1. Pd5InAs (palladium indium arsenide) in P4/mmm, (112) facet: r²SCAN surface energy 1.27 J/m²
2. Ba2ZnN2 (barium zinc nitride) in I4/mmm: r2SCAN+rVV10 formation energy -0.66 eV per atom
3. ZrNi2Si3 in I4/mmm: r²SCAN shear modulus 105 GPa, Young's modulus 262 GPa
4. Nb3Se4 in P63/m, face: (0 0 1): GGA-PBEsol mean surface energy of the equilibrium shape 0.78 J/m², share of the equilibrium shape on its main form of face 52 %, flatness of the equilibrium shape 1, elongation of the equilibrium shape 1.3, sphericity of the equilibrium shape 0.93, formation energy of a 5 nm particle -0.807 eV per atom
5. FeNi4Zn3 in P4/mmm, (110) surface: r²SCAN surface energy 1.99 J/m²
6. zinc-blende scandium phosphide: r²SCAN net magnetic moment 0.00 μB per atom
7. Y5SiS4 in I4/m: r2SCAN+rVV10 formation energy -2.08 eV per atom
8. V-Zn compound VZn6 in Fm-3m: r2SCAN+rVV10 largest atomic moment 1.49 μB, magnetisation 0.17 T, size of the spin polarisation at Fermi level 76 %, lead of parallel spins over the best other order 63 meV per magnetic atom
9. Mg3HgTe4 in P-43m: r2SCANh formation energy -0.88 eV per atom
10. Y3SbO7 in Cmcm: HSE06 with spin-orbit coupling where it matters, over all directions mean electron effective mass 0.57 electron masses
11. zinc-blende germanium carbide in F-43m: HSE06 with spin-orbit coupling where it matters, at 300 K density-of-states mass of the holes in HSE06 1.28 mₑ
12. K2CuSb (potassium copper antimonide) in Cmcm: r²SCAN formation energy -0.41 eV per atom